Crystal; Symmetry; Case; Method; Result
Li5NCl2; No. 166; uniaxial [1-100] strain of -1.5%; r²SCAN; "lowest q = 0 optical phonon frequency ν_opt (minus sign if imaginary) 104.7 cm-1; mean electronic dielectric constant ε_∞ 3.391; zero-frequency electronic refractive index (directional average) 1.842"
Ru11Rh; No. 38; -; LDA; electronic DOS in a window of about ±0.4 eV centered on the Fermi energy 0.834 states/eV per atom